Computed values

At the HSE06 on r2SCAN geometries level, an In atom (bonded to 6 O; 2.23 Å from the defect) at an O vacancy with two H 4.3 Å away (charge 0; as two H on metals; the missing O was bonded to 4 In; the metals nearest to the vacant site are In at 2.2 Å, In at 2.7 Å, In at 2.7 Å, In at 2.9 Å and Zn at 3.0 Å) in a-InZnO (In:Zn = 1:2) (remark: such values missed their lab check, which had only other elements; a learned potential made the glass; includes a lasting rearrangement of the glass) shows a ¹¹⁵In C_Q of -156 MHz.
According to HSE06 on r2SCAN geometries, an In atom (bonded to 5 O; 3.35 Å from the defect) (the higher in coupling of 2 such) at an O vacancy with one H 4.6 Å away (charge +1; as H on metal; the missing O was bonded to 1 In and 3 Zn; the metals nearest to the vacant site are Zn at 1.9 Å, Zn at 2.3 Å, In at 2.6 Å, Zn at 2.9 Å and Ga at 3.2 Å) in amorphous InGaZnO4 (cooled at 270 K/ps) (remark: such values missed their lab check, which had only other elements; a learned potential made the glass; includes a lasting rearrangement of the glass) has a ¹¹⁵In C_Q of 310 MHz.